| Compound | Theory | Remark | Result |
|---|---|---|---|
| isolated Au adatom on an unsupported InSe monolayer | HSE06 hybrid DFT | not checked against measurements | binding energy of the free neutral atom to the sheet (positive if bound) 0.79 eV |
| SiO adsorbed on Mo(111) | detailed balance with unit sticking on rev-vdW-DF2 | this method missed its lab check on binding energies | log10 of the desorption rate constant in s⁻¹ at 200 °C -26.8; log10 of the desorption rate constant in s⁻¹ at 300 °C -19.3; log10 of the desorption rate constant in s⁻¹ at 400 °C -14.1 |
| dissociation of gaseous WH₂F₃⁺ into WHF₃ and H⁺ | ωB97M-V//ωB97X-D3(BJ) | not checked against measurements | dissociation energy D_0 6.89 eV |
| ruthenium deposition via RuO₄(g) + 4 CO(g) → Ru(s) + 4 CO₂(g) | ωB97M(2) with measured sublimation enthalpies | the same calculation in ωB97M-V missed its lab check | enthalpy of reaction at 298 K -9.09 eV |